First-principles data

Task: estimate the DFT-r2SCAN result for CaAg on β-Ga2O3(010).
Answer: energy per unit interface area -1.77 J m⁻²

Q: What does DFT-r2SCAN give for the IrSn/ZnO(0001) metal-semiconductor junction?
A: The energy per unit interface area is 0.79 J m⁻².

Task: estimate the DFT-r2SCAN result for the Mo/diamond(100) metal-semiconductor junction.
Answer: energy per unit interface area 4.02 J m⁻²

Task: estimate the DFT-r2SCAN result for the Pt2Te3/6H-SiC(0001) metal-semiconductor junction.
Answer: energy per unit interface area 0.72 J m⁻²

Q: What does DFT-r2SCAN give for NbS on Ge(001)?
A: The energy per unit interface area is 0.31 J m⁻².

Task: estimate the DFT-r2SCAN result for the YC2/AlGaN2(000-1) metal-semiconductor junction.
Answer: energy per unit interface area 1.15 J m⁻²

Task: estimate the DFT-r2SCAN result for the Be/Si(110) metal-semiconductor junction.
Answer: energy per unit interface area 1.62 J m⁻²

Q: What does DFT-r2SCAN give for the WC/ZnO(10-10) metal-semiconductor junction?
A: The energy per unit interface area is 2.81 J m⁻².